Crystal  Space group  Method  Remark  Density of states within about 0.2 eV of the Fermi level [states/eV per atom]
Au3CuSn2  Immm  PBE  doubtful: it relaxed to a cell whose proportions differ from the given one's by over 8%  0.333